compound  space group  case  method  remark  local magnetic moment on the Ru atom in charge state +3, within its PAW sphere [μ_B]
rhombohedral LiNbO3  R3c  point defect Ru_i  r²SCAN  the spin is unsure; a lower state may be missing; the guest may have taken a host atom's site  0.84